DFT results

SevenNet-0 (machine-learned potential) run on orthorhombic LiCuAg3Zn4 (Imm2, #44) finished: volume = 15 Å³/atom
GW (G0W0 from r2SCAN) run on orthorhombic MgSiN2 (Pna21), Pd substituting for Si, 1 in 8 finished: computed widest DOS gap near the Fermi level EF = 2.067 eV, computed electronic gap between occupied and empty levels = 1.558 eV [experiment: undoped MgSiN2 (Pna21): band gap 5.6 eV (X-ray emission and absorption)]
r2SCAN+rVV10 run on trigonal La2YLu3O9 (P3m1, #156), neutral lutetium-on-lanthanum antisite (site 2 of 2), 60-atom supercell, referenced to the pure elements (remark: doubtful: a reported test of magnetic order or of stability may not show what is said of it) finished: formation enthalpy = -0.9 eV
PBEsol+DMFT run on CsFe2Sb2 (I4/mmm) (remark: doubtful: the cells may differ in a second way, such as a distortion that only some of them made, so their differences needn't come from the stated change) finished: largest local d moment surviving at long times in the paramagnet = 1.792 μ_B, instantaneous d-shell moment (maximum over sites) = 2.322 μ_B